Simulation summary

Task: estimate the HSE06, with a shift set by hand result for K2CuP (Cmcm) (light: 638, lifetime: 1, gap: HSE06, bands: semilocal, shift: -0.2) (remark: with an input set by hand).
Answer: calculated cell absorber Eg 1.71 eV

Q: What does HSE06, with r2SCAN's spin-orbit correction give for ordered Hg0.5Zn0.5S (I-42d) (light: 638, lifetime: 1, gap: HSE06, bands: semilocal)?
A: The calculated cell absorber Eg is 1.65 eV.

Q: What does HSE06, with r2SCAN's spin-orbit correction and a shift set by hand give for TeS2 (Ama2) (light: 520, lifetime: 1, gap: HSE06, bands: semilocal, shift: -0.32) (remark: with an input set by hand)?
A: The calculated cell absorber Eg is 1.92 eV.